First-principles data

Compound & System & Theory & Remark & Result \\
\hline
gaseous NbO(NH2)3 & name: triamidooxoniobium & ωB97M-V//ωB97X-D3(BJ) & not checked against measurements; a structure keeps a stray imaginary mode & vertical IE 8.99 eV; adiabatic ionization potential 8.79 eV; adiabatic electron affinity 0.12 eV \\
gaseous TeOF3 & name: trifluorooxotellurium & CCSD(T)//ωB97X-D3(BJ) & not checked against measurements & vertical IE 12.63 eV; EA_v 3.81 eV; VDE of the anion 5.59 eV \\
gaseous IrI4 & name: iridium tetraiodide & CCSD(T)//ωB97X-D3(BJ) & not checked against measurements & vertical IE 8.12 eV; adiabatic ionization potential 8.00 eV \\
gaseous LaCl2I & name: dichloroiodolanthanum & PBE0-D3(BJ)//ωB97X-D3(BJ) & - & vertical IE 9.60 eV \\
gaseous WO2H(OiPr) & name: hydrido(isopropoxo)dioxotungsten & ωB97M-V//ωB97X-D3(BJ) & not checked against measurements & vertical IE 11.02 eV; adiabatic ionization potential 10.47 eV; EA_v 0.49 eV; adiabatic electron affinity 1.25 eV; VDE of the anion 2.27 eV \\
gaseous Zr(tBu)Cl3 & name: (tert-butyl)trichlorozirconium & PBE0-D3(BJ)//ωB97X-D3(BJ) & not checked against measurements & vertical IE 8.74 eV; adiabatic ionization potential 7.97 eV; EA_v 0.64 eV; adiabatic electron affinity 1.14 eV; VDE of the anion 1.68 eV \\
gaseous As(SiMe3)Cl2 & name: dichloro(trimethylsilyl)arsine & CCSD(T)//ωB97X-D3(BJ) & not checked against measurements & vertical IE 8.83 eV; adiabatic ionization potential 8.32 eV; adiabatic electron affinity 1.63 eV; VDE of the anion 3.54 eV \\
gaseous PMe2(OtBu) & name: (tert-butoxy)dimethylphosphine & B2GP-PLYP-D3(BJ)//ωB97X-D3(BJ) & not checked against measurements & vertical IE 8.20 eV; adiabatic ionization potential 7.38 eV \\
gaseous In(SiH3)3 & name: tris(silyl)indium & CCSD(T)//ωB97X-D3(BJ) & not checked against measurements & vertical IE 8.83 eV; adiabatic ionization potential 8.02 eV; EA_v 1.20 eV; adiabatic electron affinity 1.48 eV; VDE of the anion 2.04 eV \\
gaseous Sc(OMe) & name: methoxoscandium & r2SCAN-D4//ωB97X-D3(BJ) & not checked against measurements; not a one-electron transition, so may not be a spectrum's first strong band & vertical IE 5.88 eV \\
gaseous BO & name: boron monoxide & PBE0-D3(BJ)//ωB97X-D3(BJ) & not checked against measurements & vertical IE 13.24 eV; adiabatic ionization potential 13.23 eV; EA_v 2.36 eV; VDE of the anion 2.45 eV \\
gaseous Si(nPr) & name: propylsilicon & r2SCAN-D4//ωB97X-D3(BJ) & not checked against measurements & vertical IE 7.11 eV; adiabatic ionization potential 6.71 eV; EA_v 0.97 eV; VDE of the anion 1.12 eV \\